Calculated properties

With r2SCAN+rVV10, we obtain for the band of the bend of OH bonded to Si (mixed with the Si-O stretch of OH bonded to Si; motion of the slab's own bonds; the higher in wavenumber of 2 such; one mode per cell) at the reacting site after the step O-H* + MoOCl4 → O-MoOCl3* + HCl on OH-terminated α-cristobalite SiO2(101) with 4.9 single Si-OH groups per nm² (simulation cell of 1.6 nm²) (remark: the product may have lower forms) a relative weight of the specified vibration in the band of 40 %.